crystal; space group; case; functional; result
I4InNa; -; atomically thin sheet; PBE0@PBE; electron affinity (EA) 4.19 eV
TiZrCrN3; P3m1; -; DFT (PBE); volume 10.1 Å3/atom